| compound | space group | case | method | result |
|---|---|---|---|---|
| MgTl2Cl4 | C2/m | - | HSE06 hybrid DFT | volume 28 Å³ per atom |
| B1 gallium mononitride | - | W substituting for Ga (W<sub>Ga</sub>), 1 in 16 | r2SCAN meta-GGA | lattice constant a 4.242 Å; mean distance from the doped site to its 6 nearest neighbours 2.173 Å; change in volume per atom 1.801 % |